DFT results

r2SCAN + T-matrix and Boltzmann transport predicts that a N_O center in rutile O2Sn (P42/mnm) (neutral charge state, 1 unpaired electron, defect concentration 1 × 10²⁰ cm⁻³) (remark: this method missed its lab check; leaves out scattering by the defect's spin or reorientation) has a mean phonon-defect scattering rate (1.5 THz) of 0.12 ns⁻¹, a mean phonon-defect scattering rate (2 THz) of 0.46 ns⁻¹, a mean phonon-defect scattering rate (3 THz) of 4.1 ns⁻¹, a mean phonon-defect scattering rate (4 THz) of 6.6 ns⁻¹, a mean phonon-defect scattering rate (6 THz) of 5.9 ns⁻¹ and a mean phonon-defect scattering rate (8 THz) of 24 ns⁻¹. CCSD(T)//PBE0-D3(BJ) gives the gas-phase reaction SiH2I2 + HF → SiHFI2 + H2 a reaction enthalpy at 298 K of -117.8 kJ/mol.